Simulation summary

compound	system	theory	remark	result
reaction Ni(tmeda)(C2H5)Cl* → Ni(tmeda)(C2H4)Cl* + H* on Ni(111)	tmeda: tetramethylethylenediamine	harmonic transition-state theory on optB88-vdW//rev-vdW-DF2	the same calculation in rev-vdW-DF2 missed its lab check on barriers	log10 of the forward rate constant in s⁻¹ (200 °C) 7.1; log10 of the forward rate constant in s⁻¹ (300 °C) 8.1; log10 of the forward rate constant in s⁻¹ (400 °C) 8.8; log10 of the backward rate constant in s⁻¹ (300 °C, per site at unit coverages) 5.5
rock salt-type Al₀.₆₇Sc₀.₃₃N:Mg,Ti (4.17% Mg, 4.17% Ti, relative to all cations)	fully relaxed Al₂₈Sc₁₆Ti₂Mg₂N₄₈ supercell, one special quasi-random structure	DFT-LDA	not checked against measurements	lattice constant a 4.193 Å
non-crystalline In-Ga oxide of metal composition In:Ga = 1:1	Ga atom (bonded to 4 O; 2.85 Å from the defect) at an O vacancy with one H 2.5 Å away (charge -1; as H on metal; the missing O was bonded to 3 In; the metals nearest to the vacant site are In at 1.6 Å, In at 1.9 Å, In at 2.2 Å, Ga at 3.2 Å and In at 3.5 Å)	r2SCAN meta-GGA	not checked against measurements; a learned potential made the glass; metals trap two of the electrons, and in HSE06 such forms are almost never as stable as charge +1; without the cell's charged background, about 0.2 eV higher per unit of positive charge; with the core hole its sign may differ	initial-state Ga 1s binding-energy shift (relative to its element's mean in the defect-free film) 0.10 eV; initial-state Ga 1s binding-energy shift (relative to the same atom without the defect) 0.04 eV
amorphous In-Ga-Zn oxide (In:Ga:Zn = 1:4:1)	In atom (bonded to 6 O; 3.01 Å from the defect) at interstitial H (charge -1; as a hydroxyl; nearest metals Ga at 2.4 Å, Ga at 2.6 Å, Zn at 2.7 Å, Ga at 2.8 Å and In at 3.0 Å)	HSE06 on r2SCAN geometries	such values missed their lab check, which had only other elements; a learned potential made the glass; it may ionize in a larger cell; metals trap two of the electrons, and in HSE06 such forms are almost never as stable as charge +1	quadrupole coupling C_Q of ¹¹⁵In 180 MHz